Q: What does r2SCAN+rVV10 give for an isolated Co adatom on Cu(111) under 3% biaxial compressive strain (remark: not checked against measurements)?
A: The lowest-barrier direction's hop activation energy is 0.012 eV.

Q: What does PBEsol give for a single Nb adatom on the Pt(100) surface (remark: the same calculation in r2SCAN+rVV10 missed its lab check on barriers; the adatom is metastable, as it's lower once it enters or rearranges the surface)?
A: The lowest-barrier direction's hop activation energy is 1.826 eV and the exchange diffusion barrier with a surface atom is 0.360 eV.

Task: estimate the RPBE result for a single Pt adatom on 3% biaxially tensile-strained Ag(111) (remark: not checked against measurements).
Answer: lowest-barrier direction's hop activation energy 0.049 eV

Task: estimate the PBEsol result for a single Mg adatom on the Au(111) surface (remark: the same calculation in r2SCAN+rVV10 missed its lab check on barriers).
Answer: lowest-barrier direction's hop activation energy 0.057 eV and exchange diffusion barrier with a surface atom 0.787 eV

Q: What does PBEsol give for Si_1 on clean InAs(110) (remark: the same calculation in r2SCAN+rVV10 missed its lab check on barriers; the adatom is metastable, as it's lower once it enters or rearranges the surface)?
A: The lowest-barrier direction's hop activation energy is 0.723 eV and the hopping barrier in the direction with the second-lowest diffusion barrier is 0.968 eV.

Q: What does r2SCAN+rVV10 give for a single Mg adatom on the Mo(211) surface (remark: this method missed its lab check on barriers; the program warned about an electronic state; the slab's magnetism may be an artefact)?
A: The lowest-barrier direction's hop activation energy is 0.228 eV.